InGaZnO4 in the amorphous state, O atom (bonded to 1 In, 1 Ga and 1 Zn at 1.88 to 2.13 Å), undefected host, quenched structure no. 7 / HSE06 on r2SCAN geometries (remark: such values missed their lab check; a learned potential made the glass) / C_Q(¹⁷O) 4.43 MHz